Simulation summary

Calculations on Li2BaCaBi2 [P-3m1] with PET-OMat-S (machine-learned potential) yield a Hill-averaged shear modulus G<sub>H</sub> of 23.06 GPa, a polycrystalline Young's modulus (Hill) of 54.57 GPa, an elastic stiffness c11 of 64.78 GPa, an elastic stiffness c12 of 11.97 GPa, an elastic stiffness c13 of 14.01 GPa and an elastic stiffness c33 of 50.19 GPa.

Calculations on monoclinic ordered ZnSnSb<sub>0.5</sub>P<sub>1.5</sub> [C2] with DFT-PBEsol (remark: doubtful: the gap is so narrow that the bands may be inverted) yield a harmonic mean of the directional hole effective masses of 0.078 m0.

Calculations on tetragonal CsLi<sub>2</sub>TeBr [I4mm] with DFT-PBEsol yield an ε<sub>s</sub> of 8.9.

Calculations on rhombohedral CdAl<sub>4</sub>P<sub>4</sub>Se [R3m] with HSE12 yield a theoretical lowest direct band-gap energy E<sub>dir</sub> of 3.421 eV.

With DFT-r2SCAN, we obtain for tetragonal InCuAsO<sub>4</sub> [I-4] a near-Fermi-level density of states (DOS, window half-width ≈ 0.2 eV) of 0.234 states/eV per atom.

Calculations on rhombohedral aluminum germanide Al<sub>6</sub>Ge<sub>5</sub> [R-3c] with DFT-r2SCAN yield a unit-cell parameter a of 11.46 Å, a lattice constant c of 11.67 Å, a theoretical density of 3.942 g/cm³ and an average nearest-neighbor distance of 2.509 Å.

With HSEsol, we obtain for tetragonal NaZnAsO<sub>4</sub> [I-4] (-2% uniaxial strain along [100]) a theoretical bandgap energy of 4.91 eV.

With DFT-PBEsol, we obtain for Ag2AuTlTiTe4 [P-42m, no. 111] a formation energy of -0.23 eV atom⁻¹.

Calculations on orthorhombic NiAsTe [Pmn2<sub>1</sub>] (on the lattice of NiAsSe) with DFT-r2SCAN yield a near-Fermi-level density of states (DOS, window half-width ≈ 0.2 eV) of 0.452 states/eV per atom.

Calculations on hexagonal ZrSiC<sub>2</sub> [P6<sub>3</sub>mc] with DFT (LDA) yield a theoretical lowest direct band-gap energy E<sub>dir</sub> of 0.630 eV.

Calculations on orthorhombic ordered Mg<sub>0.4</sub>Zn<sub>0.6</sub>S [Imm2] with PET-OMAD-S (machine-learned potential) yield a cell volume per atom of 20.5 Å³/atom.

Calculations on Heusler TiRu<sub>2</sub>Al with AM05 yield a cell volume per atom of 13.6 Å³/atom.